Simulation summary

Calculations on a sheet of Pt3S3Te2Se with LDA+SOC (remark: doubtful: it includes the strain energy of another functional's geometry) yield an enthalpy of mixing from the two-dimensional end members PtSSe and PtSTe of the same structure type of -1.395 meV/atom.